| formula | symmetry | system | functional | remark | quadrupole coupling constant CQ(²⁷Al) [MHz] | ∫(ρ↑ − ρ↓) dV over the atom's Voronoi cell [electrons] |
|---|---|---|---|---|---|---|
| α-Al2O3 | R-3c, no. 167 | Zr atom occupying an Al lattice site adjacent to a Si atom occupying an Al lattice site, charge -1, spin 1/2, about C1 symmetry, nucleus: Al with 6 O at 1.71 to 2.15 Å, 3.38 Å from the atom with the most spin | DD-PBE0 on HSE06 geometries | this charge is never the stable one | -12.3 | 0.004 |
| AlN | - | Cd atom occupying an Al lattice site, charge +1, spin 1, about C1 symmetry, nucleus: Al with 4 N at 1.87 to 1.89 Å, 1.89 Å from the atom with the most spin, the higher in isotropic coupling's size of 2 such | PBEsol on HSE06 geometries | - | 3.47 | 0.003 |